First-principles data

L21 MgNi2Sn
functional: DFT-r2SCAN
ρph(300 K) along the best-conducting direction (r2SCAN): 8.74 μΩ-cm
r2SCAN electrical resistivity anisotropy ratio (max/min): 1
phonon contribution to the electrical resistivity at 77 K (Ziman formula): 1.62 μΩ-cm
phonon-limited (1/ρ)(dρ/dT) at T = 300 K from r2SCAN: 0.35 % per K
τ_Drude (300 K, r2SCAN): 13.1 fs
r2SCAN plasma frequency: 6.54 eV

ScZrZn [I4mm]
functional: DFT-r2SCAN
magnetic moment per atom: 0.00 Bohr magnetons per atom

Cu2ZnB2Se5 [C2]
functional: DFT-HSE06
V/N: 18.1 A^3/atom

BaPbHf2O6 [Imm2]
functional: a calculation of effective masses (r2SCAN on HSE06's structure, without spin-orbit coupling)
minimum eigenvalue of the hole effective-mass tensor: 0.97 m₀
mh* along the heaviest direction: 2.86 m₀
energy separation to the next band at the valence band maximum: 0.66 eV
r2SCAN minimum direct CB1–CB2 splitting near the CBM: 1.18 eV
minimum splitting between the top two valence bands near the VBM: 0.10 eV

Nb5Pt3 [C2]
functional: DFT-r2SCAN
magnetic moment per atom: 0.00 Bohr magnetons per atom

Be2Al2S5 [P1]
functional: DFT-r2SCAN
electronic contribution to the dielectric constant: 4.76
min. optical phonon freq. (Γ point): 161 cm⁻¹
maximum zone-center phonon frequency with LO-TO splitting: 625 cm⁻¹
mean infrared-active phonon frequency: 354 cm⁻¹

Bi2AlSe2BrCl4 [P-1]
functional: r2SCAN+rVV10
magnetic moment per atom: 0.00 Bohr magnetons per atom

LiSrGaH6 [F-43m]
functional: r2SCAN+rVV10
V/N: 11.0 A^3/atom

Ir2S3 [Pbcn]
functional: Boltzmann equation in r2SCAN
lattice thermal conductivity (κxx + κyy + κzz)/3 at 300 K (r2SCAN, BTE): 27.80 W/m-K

ThPa3Co4Sn4 [I-42m]
functional: DFT-r2SCAN
magnetic moment per atom: 0.00 Bohr magnetons per atom

GaPO3 [P21]
functional: DFT-HSE06
calculated smallest valence-to-conduction band separation at the same k-point: 2.06 eV

LiSi2N3 [Cmc21]
functional: DFT-HSE06
V/N: 9.7 A^3/atom

Mg3PdPt2 [P4/mmm]
functional: DFT-PBEsol
phonon-limited resistivity along the most conductive direction at 300 K: 2.21 μΩ-cm
maximum-to-minimum directional resistivity ratio: 1.43
300 K nanowire resistivity for a square cross section 8 nm on a side: 11.6 μΩ-cm

Rb2PdBr4 [P4/mmm]
functional: r2SCAN+rVV10 with independent particles and HSE06's gap
ion-clamped dielectric constant within the independent-particle approximation (IPA): 3.22
spread in the absorption edge across light polarizations: 2.36 eV
theoretical maximum solar cell efficiency for a film 500 nm thick: 1.4 %
α(589 nm): 0.00 per μm

PtPo2 [P-3m1]
functional: r2SCAN+D4
magnetic moment per atom: 0.00 Bohr magnetons per atom

TlCu2Te2 [I4/mmm]
functional: DFT-r2SCAN
V/N: 25.0 A^3/atom